Calculated properties

rigid-ion Morse (force field) predicts that rhombohedral LiCuAl2O4 (No. 166) ((1,1) superlattice) has a volume of 9.9 Å³ per atom.

PBEsol gives monoclinic ordered Ba0.5Ca0.5SnTe2 (No. 10) a hole mass (harmonic mean over directions) of 0.233 m_e, a shear modulus (Hill average) of 21.91 GPa, a Young's modulus (Hill average) of 55.60 GPa, a Poisson's ratio (Hill average) of 0.269 and a longitudinal speed of sound in a polycrystal of 3.511 km/s.

PET-OMAD-S (machine-learned potential) gives tetragonal W2IrPt (No. 123) a shear modulus (Hill average) of 180.1 GPa, a Young's modulus (Hill average) of 456.4 GPa, an elastic constant C11 of 477.6 GPa, an elastic constant C12 of 287.6 GPa, an elastic constant C13 of 204.4 GPa and an elastic constant C33 of 590.4 GPa.

SevenNet-0 (machine-learned potential) gives rhombohedral YCd2AsO6 (No. 146) a volume of 12.6 Å³ per atom.

WC predicts that rhombohedral CuCNTe (No. 160) has a volume of 23.6 Å³ per atom.

r2SCAN predicts that Zr2MoAu (P4/mmm) (+1.5% shear strain between [100] and [001]) (remark: without LO-TO splitting) has a top optical phonon of 229 cm⁻¹.

HSE06 gives tetragonal Ga4SnSb2Te (No. 121) an energy of formation of -0.22 eV per atom.

PBE0 gives rhombohedral CdZn6S7 (No. 160) (+1.8% [11-20]/[0001] shear strain) a calculated smallest direct gap of 3.418 eV, an energy relative to the unstrained cell of 0.559 meV/atom and a shear stress of 0.483 GPa.

MACE-MPA-0 (machine-learned potential) gives cubic Rb2LiSbCl6 (No. 225) an energy of formation of -1.64 eV per atom.

HSE06 predicts that orthorhombic ZnAgIn2Al6 (No. 38) has a longitudinal speed of sound in a polycrystal of 4.622 km/s, a transverse speed of sound in a polycrystal of 2.469 km/s and an elastic Debye temperature of 304.0 K.

HSE06 predicts that monoclinic K2GeBr4 (No. 12) has a calculated band gap of 3.16 eV.

r2SCAN+rVV10 gives monoclinic Ag2GeTe3 (No. 8) a calculated band gap of 0.00 eV. Experimentally, Ag2GeTe3 (phase not stated) has a band gap of 0.25 eV (electrical).

HSE06 gives tetragonal RuIr2Cu (No. 123) a bulk modulus of 293 GPa.

PBEsol gives tetragonal Hf3ZrCN3 (No. 107) (remark: without LO-TO splitting) a top optical phonon of 606 cm⁻¹.

r2SCAN+SOC gives BaSr (P63/mmc) an energy of formation of 0.02 eV per atom.

PBEsol gives tetragonal MgZrGa2 (No. 123) an energy of formation of -0.48 eV per atom.

PBEsol gives trigonal GaAl2PBi2 (No. 156) an elastic constant C33 of 102.9 GPa, an elastic constant C44 of 22.46 GPa, a Poisson's ratio (Hill average) of 0.290, a longitudinal speed of sound in a polycrystal of 3.792 km/s, a transverse speed of sound in a polycrystal of 2.061 km/s and an elastic Debye temperature of 225.8 K.

AM05 gives rhombohedral LaGaO3 (R-3c) (+3.6% biaxial strain in the (0001) plane) (remark: without LO-TO splitting) a top optical phonon of 620 cm⁻¹.

LDA predicts that tetragonal AgCd2AlTe4 (No. 121) (under 3 GPa) has a volume of 29.7 Å³ per atom.

LDA gives HP1-SiS2 (No. 14) (ε_[010] = +2.4%, uniaxial) a lowest optical phonon at the zone centre (negative if imaginary) of 82.09 cm⁻¹.

HSE06 predicts that trigonal K2SnCl6 (No. 164) has a highest zone-centre vibration of the computed cell of 311.0 cm⁻¹.

r2SCAN+D3(BJ)-ATM predicts that LaSeO3Cl (P21/m) has a static permittivity of 8.9.

r2SCAN gives Gd2S3-type Sc2O3 (No. 62) a lattice constant a of 5.614 Å, a lattice constant b of 3.049 Å, a lattice constant c of 12.06 Å, a density of 4.437 g/cm³ and a mean distance to the nearest neighbour of 2.092 Å. Measurements on Sc2O3 (cubic, Ia-3) find a density of 3.91 g/cm³ (single crystal).

DD-RSH-CAM predicts that 2H delafossite YCuO2 (+1.6% axial strain along [0001] at fixed cross-section) has a calculated band gap of 5.04 eV. When unstrained YCuO2 (phase not stated) is measured, the optical gap is 3.5 eV.

LDA predicts that trigonal TiNbMo4 (No. 164) has a volume of 15.3 Å³ per atom.

optB86b-vdW predicts that AuAg2Zn (I-4m2) has a density of states within about 0.2 eV of the Fermi level of 0.280 states/eV per atom and a mean Fermi velocity of 12.84 10⁵ m/s.

r2SCAN gives tetragonal Ir2PtNi (No. 119) (-0.75% equibiaxial strain in (001)) (remark: without LO-TO splitting) a top optical phonon of 224 cm⁻¹.

GFN1-xTB (tight binding) predicts that monoclinic ordered In0.2Ga0.6Al0.2P (No. 8) has an energy of mixing from Ga4AlP5 and In4AlP5 in the Imm2 structure of -70.36 meV/atom.

mBJ+SOC gives trigonal RbLiZnTe2 (No. 156) a mean electron mass of 0.24 electron masses.

PBEsol+SOC gives tetragonal PtPd2Li (No. 123) a density of states within about 0.2 eV of the Fermi level of 0.827 states/eV per atom and a mean Fermi velocity of 3.555 10⁵ m/s.

HSE06+BSE predicts that hexagonal BaCdBO3F (No. 174) has a binding energy of the lowest direct exciton of 0.717 eV, an energy of the lowest bright exciton of 4.634 eV and a refractive index at 589 nm with excitons of 1.833.

r2SCAN predicts that cubic TaIrSi (No. 216) has an energy of formation of -0.84 eV per atom.